Simulation summary

| compound | symmetry | case | theory | remark | result |
|---|---|---|---|---|---|
| Rb₃TaTe₄ | I4̄3m | (001) in-plane biaxial strain of +3.6%, no out-of-plane cell relaxation | GGA-PBEsol | - | hole effective mass m_h* harmonically averaged over directions 0.841 m0; E(ε) − E(0) 9.131 meV per atom; mean in-plane stress (negative in compression) 0.919 GPa |
| InGaAl₅P₇ | R3m | (0001) in-plane biaxial strain of +2%, no out-of-plane cell relaxation | r²SCAN | - | hole effective mass m_h* harmonically averaged over directions 0.407 m0; E(ε) − E(0) 10.82 meV per atom; mean in-plane stress (negative in compression) 3.916 GPa |
| nitrogen | P1̄ | [010] axis strained uniaxially by +1.5% | GAM | doubtful | hole effective mass m_h* harmonically averaged over directions 5.079 m0 |
| Mg2MnSe3 | Imm2 | at 2 GPa | GGA-PBEsol | doubtful | hole effective mass m_h* harmonically averaged over directions 0.447 m0 |
| ScSiGeTaO₈ | I4̄m2 | (001) in-plane biaxial strain of +2.4%, no out-of-plane cell relaxation | GGA-PBEsol | - | hole effective mass m_h* harmonically averaged over directions 2.590 m0; E(ε) − E(0) 16.05 meV per atom; mean in-plane stress (negative in compression) 9.708 GPa |
| MgP₂ | Cmce | - | LAK | - | hole effective mass m_h* harmonically averaged over directions 0.806 m0 |
| Cs₂Rb₂TeSe | Aem2 | - | GGA-PBEsol | doubtful: it relaxed to a cell whose proportions differ from the given one's by over 8% | hole effective mass m_h* harmonically averaged over directions 2.210 m0; relative energy vs. Imma ordering -0.163 meV per atom |
| Rb₂K₂Zn₂SnSi | Amm2 | - | r²SCAN | - | hole effective mass m_h* harmonically averaged over directions 1.110 m0 |
| Tl₂PbZn₂S₄ | C2/m | - | GGA-PBEsol | - | hole effective mass m_h* harmonically averaged over directions 0.617 m0 |
| Rb2SrCaAsP | Pm | +3% uniaxial strain along [100], other dimensions held | r²SCAN | - | hole effective mass m_h* harmonically averaged over directions 1.231 m0; E(ε) − E(0) 3.348 meV per atom; uniaxial stress (tension positive) 1.007 GPa |
| Y₂ZnPtO₆ | C2/m | - | GGA-PBEsol | - | hole effective mass m_h* harmonically averaged over directions 1.549 m0 |
| Li₇VO₆ | R3 | - | GGA-PBEsol | - | hole effective mass m_h* harmonically averaged over directions 1.088 m0 |
| AlGaS₂ | Cm | - | HLE17 | - | hole effective mass m_h* harmonically averaged over directions 0.876 m0 |
| beta-CuCNS | R3m | [112̄0] axis strained uniaxially by -1.6% | GGA-PBEsol | - | hole effective mass m_h* harmonically averaged over directions 0.696 m0; E(ε) − E(0) 0.578 meV per atom; uniaxial stress (tension positive) -0.619 GPa |
| SrAl2ZrO6 | R32 | - | r²SCAN | doubtful | hole effective mass m_h* harmonically averaged over directions 1.758 m0 |
| silver carbonate | P2₁/m | - | BEEF-vdW | doubtful | hole effective mass m_h* harmonically averaged over directions 1.269 m0 |